Simulation summary

vdW-DF2 gives MeSH adsorbed on bare Ru(0001) (coverage 0.99 per nm², intact) (remark: at best metastable, as a reacted form is lower in r2SCAN+rVV10) a shortest bond from adsorbate S to surface Ru of 2.45 Å.